Simulation summary

Task: estimate the RPBE//r2SCAN+rVV10 result for the etch step (*Ge)2GeF2 + HF(g) + H2O(g) → (*Ge)GeF3 + *GeH + H2O(g) (HF breaking the Ge-Ge back bond, with H2O as the proton's relay; once the site has reacted with 1 HF) on H-Ge(100) surface (2×1, 1 H on each dimer atom) (1.28 nm² cell) (remark: r2SCAN+rVV10 missed its lab check on barriers; a lower path may exist).
Answer: activation barrier relative to the adsorbed reactants 1.70 eV, energy of the transition state with respect to the infinitely separated reactants 1.41 eV and reverse barrier from the adsorbed products 1.14 eV

Q: What does r2SCAN+rVV10 give for the reaction SnH4(g) → SnH3* + H* (dissociative adsorption; SnH3 goes to the Si adatom and H to the Si rest atom) at an adatom and the nearest rest atom (bare Si and bare Si) on clean Si(111)-2×2 with adatoms (1.54 nm² cell) (remark: this method missed its lab check on barriers; a barrierless path may exist; a lower path may exist)?
A: The activation barrier relative to the adsorbed state is 0.11 eV, the ETS − E(separated reactants) is -0.17 eV and the overall reaction barrier, maximum energy rise from any state to a subsequent state is 0.11 eV.

Q: What does r2SCAN+rVV10 give for the reaction RuO4 → RuO3* + O* at a full inhibitor layer of HCOOH (bound by HCOOH → CHO2* + ½ H2; 5.6 per nm²) on clean (100) surface of TiN (1.78 nm² cell) (remark: not checked against measurements; its electronic state is in doubt; the adsorbed precursor is ionized, so this holds only at about one per cell)?
A: The activation energy from the adsorbed state is 0.67 eV.

Q: What does r2SCAN+rVV10 give for the etch step (*O)SiF3 + CH2F2(g) → *OCH2F + SiF4(g) (CH2F2 breaking the last Si-O back bond; once the site has reacted with 2 HF) on α-cristobalite SiO2(101) with 4.9 single silanols per nm² (1.63 nm² cell) (remark: this method missed its lab check on barriers)?
A: The activation barrier relative to the adsorbed reactants is 2.39 eV, the energy of the transition state with respect to the infinitely separated reactants is 1.95 eV and the reverse barrier from the adsorbed products is 2.51 eV.

Task: estimate the r2SCAN+rVV10 result for the etch step CHF3(g) → CHF2 (on 1 O) + F (on 1 Ga) (CHF3 breaking its C-F bond) on clean a-InGaZnO₄ (1.16 nm² cell) (remark: not checked against measurements; a lower path may exist; one patch of a glass that a learned potential made).
Answer: activation barrier relative to the adsorbed state 1.92 eV, ETS − E_separated reactants 1.17 eV and activation energy of the reverse reaction 3.15 eV

Q: What does ωB97M-V//r2SCAN+rVV10 give for the reaction O-H* + MoO2Br2 → O-MoO2Br* + HBr on amorphous Al₂O₃ with 7.2 OH/nm² (1.11 nm² cell) (remark: r2SCAN+rVV10 missed its lab check on barriers; includes a surface proton's move; one patch of a glass that a learned potential made; other bonds change too; the slab has a lower form)?
A: The activation energy from the adsorbed state is 0.87 eV.

Task: estimate the ωB97M-V//r2SCAN+rVV10 result for the ligand transfer F* + HI → I* + HF, which hands I to a top In atom (originally bonded to 3 O and 3 F) on F-covered bixbyite In₂O₃(111) with 3.4 F atoms per nm² (1.78 nm² cell) (remark: r2SCAN+rVV10 missed its lab check on barriers).
Answer: activation barrier relative to the adsorbed state 0.70 eV, ETS − E_separated reactants 0.41 eV, reverse barrier from the adsorbed products 2.09 eV and effective barrier including desorption, defined as the largest rise from any state to a later state 1.02 eV

Task: estimate the r2SCAN+rVV10 result for the reaction BH3(g) → BH2* + H* (dissociative adsorption; BH2 goes to the Ge atom and H to the Si atom) at two neighbouring rebonded atoms at a step's foot (bare Si and bare Ge) on 2×1-reconstructed Si(001) with rebonded SB steps, otherwise H-terminated (4.73 nm² cell) (remark: this method missed its lab check on barriers; a lower path may exist; no saddle was found).
Answer: energy barrier measured from the start of the path 0.00 eV

Task: estimate the r2SCAN+rVV10 result for the reaction MoO2Cl* → MoO2* + Cl* (further dissociation; following MoO2Cl2 → MoO2Cl* + Cl*; the grafted Mo is bonded to three Pt of the surface) on pristine Pt(111) surface (1.07 nm² cell) (remark: not checked against measurements; its electronic state is in doubt).
Answer: activation barrier 0.69 eV and activation energy of the reverse reaction 0.15 eV

Q: What does r2SCAN+rVV10 give for the reaction Si-N + HCl → Si-Cl + H-N of one molecule with one Si-N bond in hydrogenated amorphous silicon carbon nitride (SiCN:H) with 39 at.% H (model composition Si₃₆N₂₂C₂₈H₅₄) (at one 1.77 Å bond picked as typical, with the attacked Si bonded to 3 N and 1 C, and the leaving N to 3 Si at angles of 118° and 122° to the bond) (remark: barely checked against measurements; the glass is a bond-switching model; probably about 0.2 eV too low, to judge by coupled cluster on molecules; the highest of 2 saddles; the molecule is no longer intact at the start)?
A: The activation energy relative to the molecule's lowest-energy state next to the bond is 0.81 eV.

Task: estimate the rev-vdW-DF2//r2SCAN+rVV10 result for the etch step *CuF + *F → CuF2(g) (the Cu is an adatom, and takes F from the terrace) on Cu(111) with 4.6×10¹⁴ F/cm² on its terrace (0.88 nm² cell) (remark: not checked against measurements).
Answer: energy barrier from the start of the reaction path 0.18 eV and reverse barrier from the adsorbed products 0.63 eV

Q: What does optB88-vdW//r2SCAN+rVV10 give for the reaction N-H* + butanal → N-(butanal·H)* on AlN(0001) with θ(NH₂) = 0.75 and θ(NH₃) = 0.25 per top-layer Al atom (1.00 nm² cell) (remark: r2SCAN+rVV10 missed its lab check on barriers; a lower, reacted state exists; the polar slab has an unscreened field)?
A: The activation energy from the adsorbed state is 0.73 eV.

Task: estimate the r2SCAN+rVV10 result for the reaction CoCp2 → C10H9Co* + H* (by C-H scission; CoCp2 = bis(cyclopentadienyl)cobalt) on native copper oxide modeled as Cu₂O(100) with 5.6 bridging OH nm⁻² (1.43 nm² cell) (remark: this method missed its lab check on barriers; a higher saddle may lie on the way).
Answer: activation energy from the adsorbed state 1.31 eV and energy of the transition state with respect to the separated reactants 0.52 eV

Q: What does rev-vdW-DF2//r2SCAN+rVV10 give for the reaction SiMe3(NMe2) → SiMe3* + NMe2* (SiMe3(NMe2) = (dimethylamino)trimethylsilane) on W(110) with a (2×1) overlayer of 0.5 ML O in threefold hollow sites (1.13 nm² cell) (remark: r2SCAN+rVV10 missed its lab check on barriers)?
A: The activation energy from the adsorbed state is 0.69 eV and the energy of the transition state with respect to the separated reactants is -0.01 eV.

Task: estimate the optB88-vdW//r2SCAN+rVV10 result for the reaction Ru(PhEt)(Et-chd) → Ru(PhEt)* + Et-chd (Ru(PhEt)(Et-chd) = (1-ethyl-1,4-cyclohexadiene)(ethylbenzene)ruthenium) on monoclinic ZrO₂(1̄11), hydroxylated (4.5 bridging OH per nm²) (1.33 nm² cell) (remark: r2SCAN+rVV10 missed its lab check on barriers; a lower path may exist; a structure isn't fully relaxed).
Answer: activation energy from the adsorbed state 2.15 eV and energy of the transition state with respect to the separated reactants 0.96 eV

Q: What does ωB97M-V//r2SCAN+rVV10 give for the etch step *HfBr2 + HBr(g) → *HfBr2-Br + H (on 1 O) (HBr splitting its H-Br bond; once the site has reacted with 2 HBr) on clean a-HfO₂ (1.19 nm² cell) (remark: not checked against measurements; a barrierless path may exist; a higher saddle may lie on the way; one patch of a glass that a learned potential made)?
A: The Ea (relative to an intermediate) is 1.63 eV and the ETS − E_separated reactants is -0.25 eV.

Q: What does r2SCAN+rVV10 give for the reaction Mg(C5H5)2(g) + H* → MgC5H5* + C5H6(g) (exchange with a surface group; the molecule's C atom bonds to the surface group's H atom, and the rest of the molecule stays on the surface) at a surface P atom on H:InP(001)-2×2 (one H on each dimer, 1.39 nm² cell) (remark: not checked against measurements)?
A: The activation barrier relative to the adsorbed state is 0.73 eV, the ETS − E(separated reactants) is -0.18 eV, the reverse barrier from the adsorbed products is 0.18 eV and the energetic span of the reaction path, desorption included (largest rise from any state to a later one) is 1.06 eV.

Task: estimate the rev-vdW-DF2 on r2SCAN+rVV10 geometries result for the reaction Si-N + NH3 → Si-NH2 + H-N of one molecule with one Si-N bond in amorphous-phase Hf₂Si₂O₅N₂ (mean over 3 typical bonds) (remark: barely checked against measurements; a learned potential made the glass; probably about 0.2 eV too low, to judge by coupled cluster on molecules; the search is unsure in glasses with a metal; at some sites the attacked bond doesn't fully break; at some sites a higher saddle may lie on the way; at some sites it includes the molecule's move from another atom, where it may react more easily).
Answer: activation energy relative to the molecule's lowest-energy state next to the bond 2.96 eV

Q: What does r2SCAN on r2SCAN+rVV10 geometries give for the reaction Si-O + NH3 → Si-NH2 + H-O of one molecule with one Si-O bond in Si₄₂C₁₀O₆₄ model of amorphous silicon oxycarbide containing 9 at.% carbon and no hydrogen (at one 1.66 Å bond picked as typical, with the attacked Si bonded to 3 O and 1 C, and the leaving O to 2 Si at an angle of 129° to the bond) (remark: barely checked against measurements; the glass is a bond-switching model; other bonds change too; probably about 0.2 eV too low, to judge by coupled cluster on molecules; includes the molecule's move from another atom, where it may react more easily)?
A: The activation energy relative to the molecule's lowest-energy state next to the bond is 2.07 eV.

Task: estimate the rev-vdW-DF2//r2SCAN+rVV10 result for the ligand transfer F* + TiCl4 → Cl* + TiFCl3, which hands Cl to a top Al atom (originally bonded to 4 F and 2 O) on amorphous AlOF model (1.39 nm² cell) (remark: r2SCAN+rVV10 missed its lab check on barriers; a higher saddle may lie on the way; a lower path may exist; one site of one small amorphous model; the barrier may be largely the molecule's release from another site; the starting site has a lower form).
Answer: activation barrier relative to the adsorbed state 1.67 eV, ETS − E_separated reactants 0.43 eV and reverse barrier from the adsorbed products 0.65 eV

Q: What does rev-vdW-DF2 on r2SCAN+rVV10 geometries give for the reaction P=O + NH3 → P(NH2)-OH of one molecule with one P=O bond in Si₃₂P₄O₇₄ supercell representing PSG with Si/P = 8 (mean over 3 typical bonds) (remark: barely checked against measurements; the glass is a bond-switching model; probably about 0.2 eV too low, to judge by coupled cluster on molecules; at some sites it includes the molecule's move from another atom, where it may react more easily)?
A: The activation energy relative to the molecule's lowest-energy state next to the bond is 1.69 eV.

Task: estimate the HSE06-D3(BJ)//r2SCAN+rVV10 result for the reaction OH* + BuSH → SBu* + H2O (BuSH = butanethiol) on (0001) surface of wurtzite CoO bearing 5.7 bridging OH groups per square nanometre, representing cobalt native oxide (1.40 nm² cell) (remark: r2SCAN+rVV10 missed its lab check on barriers; includes a rearrangement of the surface).
Answer: activation energy from the adsorbed state 0.09 eV

Q: What does ωB97M-V//r2SCAN+rVV10 with a CCSD(T) cluster correction give for the reaction SiCl2(g) + CH3* → CH2(SiHCl2)* (insertion in a surface bond) at a surface Si atom at a step's edge on otherwise H-terminated 4H-SiC(0001̄) with bilayer steps (a neighbouring Si bears H, 2.62 nm² cell) (remark: not checked against measurements)?
A: The activation barrier relative to the adsorbed state is 2.19 eV, the ETS − E(separated reactants) is 1.61 eV, the activation energy of the reverse reaction is 3.49 eV and the overall reaction barrier, maximum energy rise from any state to a subsequent state is 2.19 eV.

Q: What does rev-vdW-DF2//r2SCAN+rVV10 give for the reaction N-H* + BCl3 → N-BCl2* + HCl (first ligand exchange) on β-Si₃N₄ (0001) surface with NH₂ and NH densities of 6.0 and 6.0 nm⁻², respectively (1.50 nm² cell) (remark: r2SCAN+rVV10 missed its lab check on barriers; the saddle may be that of another motion)?
A: The activation barrier relative to the adsorbed state is 0.85 eV, the ETS − E(separated reactants) is -0.68 eV and the reverse barrier from the adsorbed products is 0.20 eV.

Task: estimate the optB88-vdW//r2SCAN+rVV10 result for the reaction PhSH → S* + C6H5* + H* (in which further bonds part too; PhSH = benzenethiol) on bare Ru(0001) (1.01 nm² cell) (remark: r2SCAN+rVV10 missed its lab check on barriers).
Answer: activation energy from the adsorbed state 0.41 eV and energy of the transition state with respect to the separated reactants -2.35 eV

Task: estimate the rev-vdW-DF2//r2SCAN+rVV10 result for the reaction Et* → CH2=CH2* + H* (ligand's decomposition on a metal; following C2H6 → Et* + H) on pristine Mo(110) surface (1.12 nm² cell).
Answer: activation barrier 0.29 eV and activation energy of the reverse reaction 0.34 eV

Task: estimate the optB88-vdW//r2SCAN+rVV10 result for the reaction O-H* + MoO2(acac)2 → O-MoO2(acac)* + Hacac (MoO2(acac)2 = bis(acetylacetonato)dioxomolybdenum) on a-MoO₃ with 4.1 OH/nm² (Mo native oxide model) (1.46 nm² cell) (remark: r2SCAN+rVV10 missed its lab check on barriers; from a constrained structure, not a true saddle; one patch of a glass that a learned potential made).
Answer: activation energy from the adsorbed state 1.77 eV and energy of the transition state with respect to the separated reactants -0.16 eV

Task: estimate the r2SCAN+rVV10 result for the reaction O-H* + SiMe3(NMe2) → O-SiMe3* + HNMe2 (first ligand exchange) on rutile SnO₂(110), hydroxylated with 4.7 terminal OH/nm² and 4.7 bridging OH/nm² (1.29 nm² cell) (remark: this method missed its lab check on barriers; a barrierless path may exist; a higher saddle may lie on the way; a lower path may exist; sensitive to the slab's thickness; the saddle covers only a later part of the step).
Answer: energy barrier measured from the start of the path 0.67 eV, ETS − E(separated reactants) -0.13 eV, reverse barrier from the adsorbed products 0.80 eV and energetic span of the reaction path, desorption included (largest rise from any state to a later one) 0.67 eV

Task: estimate the RPBE//r2SCAN+rVV10 result for the ligand transfer F* + Si(CH3)4 → CH3* + SiF(CH3)3, which hands CH3 to a top Zn atom (originally bonded to 5 F) on ZnF₂(110) facet (1.65 nm² cell) (remark: r2SCAN+rVV10 missed its lab check on barriers).
Answer: activation barrier relative to the adsorbed state 1.70 eV, ETS − E_separated reactants 2.02 eV, reverse barrier from the adsorbed products 1.32 eV and effective barrier including desorption, defined as the largest rise from any state to a later state 2.02 eV